Simulation summary

HSE06 predicts that vanadium at the Hf position in baddeleyite-type HfO<sub>2</sub> (charge -2, spin 3/2, about C1 symmetry, nucleus: O with 3 Hf at 2.09 to 2.19 Å and 1 V at 2.20 Å, 2.2 Å from the atom with the most spin) has an a<sub>iso</sub>(¹⁷O) of 1.65 MHz, an anisotropic ¹⁷O hyperfine coupling constant b (A∥ = a + 2b) of 0.30 MHz, a ¹⁷O C<sub>Q</sub> of -0.71 MHz, a nuclear quadrupole coupling asymmetry η of 0.44, a site spin magnetisation (Voronoi-cell integration) of 0.031 electrons and a spin-up minus spin-down s occupation in the atom's PAW sphere of -0.001 electrons.

DD-PBE0 on HSE06 geometries gives Ca on Al's site next to Zr on Al's site in α-Al2O3 (R-3c) (charge -1, spin 1/2, about C3 symmetry, nucleus: O with 4 Al at 1.83 to 1.99 Å, 4.36 Å from the atom with the most spin, mean of 3 alike) an a<sub>iso</sub>(¹⁷O) of -1.37 MHz, an anisotropic ¹⁷O hyperfine coupling constant b (A∥ = a + 2b) of -0.23 MHz, a ¹⁷O C<sub>Q</sub> of 2.14 MHz and a site spin magnetisation (Voronoi-cell integration) of 0.001 electrons.